Simulation summary

[PBEsol] D022 TaNi3(100) surface, 5.4 Å thick: density of states within about 0.2 eV of the Fermi energy = 1.110 states/eV per atom
[TM] TaNbSn2S4Se4 (P-1) (remark: doubtful: it includes the strain energy of another functional's geometry): mixing energy relative to NbSnS2Se2 and TaSnS2Se2 in the C2/m structure = -1.347 meV/atom